Simulation summary

We ran r2SCAN on HSE06 geometries on a F_O-Zr_Hf pair in orthorhombic hafnium oxide (HfO2) (space group Pca21) (charge 0, spin 1/2, on the O site with 3 Hf at a mean 2.10 Å, about C1 symmetry, nucleus: F with 1 Zr at 2.21 Å, 2 Hf at 2.24 to 2.26 Å and 1 O at 2.45 Å, part of the defect, 2.21 Å from the atom with the most spin) (remark: the electron may be partly the host's own; in a test radical the isotropic part was over 25% off the all-electron value) and found that its Fermi contact hyperfine constant for ¹⁹F is 5.76 MHz and its axial component b of the fluorine-19 hyperfine interaction (A∥ = a_iso + 2b) is 7.34 MHz. We ran DFT-HSE06 on a Sc_Si-F_i pair in 4H-silicon carbide (space group P63mc) (4H polytype, charge +1, spin 1/2, on the quasi-cubic site of Si, about Cs symmetry, nucleus: F with 1 C at 1.45 Å and 1 Sc at 1.88 Å, part of the defect, 2.48 Å from the atom with the most spin) (remark: in a test radical the isotropic part was over 25% off the all-electron value) and found that its Fermi contact hyperfine constant for ¹⁹F is 94.9 MHz and its axial component b of the fluorine-19 hyperfine interaction (A∥ = a_iso + 2b) is 23.8 MHz. We ran PBEsol on HSE06 geometries on a F_O-Zr_Al pair in sapphire (alumina) (charge -1, spin 1/2, about C1 symmetry, nucleus: F with 1 Al at 1.73 Å and 1 Zr at 2.11 Å, part of the defect, 2.11 Å from the atom with the most spin) (remark: in a test radical the isotropic part was over 25% off the all-electron value) and found that its Fermi contact hyperfine constant for ¹⁹F is 21.5 MHz and its axial component b of the fluorine-19 hyperfine interaction (A∥ = a_iso + 2b) is 64.0 MHz.